Al2CaZn2 in P4/nmm was studied in PET-OMat-S (machine-learned potential), where its volume equals 19.7 Å³/atom.
Within MACE-MPA-0 (machine-learned potential), B2 AlRh is found to have a volume of 13.5 Å³/atom.
Within SevenNet-l3i5 (machine-learned potential), ordered Mg0.5Zn0.5Zr2 in P4/mmm is found to have a volume of 21.8 Å³/atom.
Cu2SiSe2S in Cmc21 was studied in DFT-PBEsol, where its volume equals 19.2 Å³/atom.
Within PET-OMat-S (machine-learned potential), Al2Te5 in I4/m is found to have a volume of 34.4 Å³/atom.
As6Ca4Cu8GeSi in I-42m was studied in DFT-HSE06, where its volume equals 17.5 Å³/atom.
K2SeSnTe in P21/m was studied in r²SCAN-L, where its volume equals 39.1 Å³/atom.
Cd2Cs2Cu2SSe3 in Cm was studied in DFT-PBEsol, where its volume equals 27.9 Å³/atom.